Computed values

transition-state theory on rev-vdW-DF2//r²SCAN+rVV10 run on H-passivated Si(100)-2×1 with each dimer atom bonded to one H, tricarbonyl(2,3-dimethylbutadiene)ruthenium adsorbed, in-plane cell area 1.18 nm², pressure of the gas 10 Pa (remark: not checked against measurements) finished: log10 of the equilibrium fractional coverage by the intact molecule, ignoring reactions (250 °C) = -9.8
r²SCAN run on monoclinic HfO2 in P21/c, Si on Hf's site next to interstitial O, charge 0, at a 4-fold site of O, C1 symmetry, atom: the defect's O, with 1 O, 1 Si and 2 Hf as neighbours finished: single-atom (Einstein) wavenumber (stiffest axis, with all other atoms held) = 740 cm-1, single-atom (Einstein) wavenumber (middle axis, with all other atoms held) = 500 cm-1, single-atom (Einstein) wavenumber (softest axis, with all other atoms held) = 272 cm-1
r²SCAN run on amorphous InGaZnO4 cooled from the melt at 3 K/ps, In atom (neighbours O at 2.07, 2.11 and 2.18 Å; H at 1.70 Å; nearest metal Ga at 3.32 Å; 1.7 Å from the defect) at interstitial H (charge -1; as H on metal; nearest metals In at 1.7 Å, Zn at 2.5 Å, Ga at 2.7 Å, Ga at 2.7 Å and Ga at 3.6 Å) (remark: not checked against measurements; a learned potential made the glass; usually not the lowest form at this charge; includes a lasting rearrangement of the glass; without the cell's charged background, about 0.2 eV higher per unit of positive charge; with the core hole its sign may differ) finished: initial-state In 1s binding-energy shift (relative to its element's mean in the defect-free film) = 0.67 eV, initial-state In 1s binding-energy shift (relative to the same atom without the defect) = -0.12 eV
PBEsol on HSE06 geometries run on α-quartz O2Si in P3_221, substitutional nitrogen impurity at the oxygen site, charge +1, spin 1, about C1 symmetry, nucleus: O with 2 Si at 1.58 to 1.64 Å, 2.69 Å from the atom with the most spin (remark: HSE06, which gave the structure, may spread the hole too far) finished: isotropic ¹⁷O hyperfine coupling a = 0.02 MHz, axial ¹⁷O hyperfine coupling b (A∥ = a + 2b) = -3.53 MHz, quadrupole coupling eQVzz/h of ¹⁷O = -4.94 MHz, net spin on the atom (in its Voronoi cell) = 0.046 electrons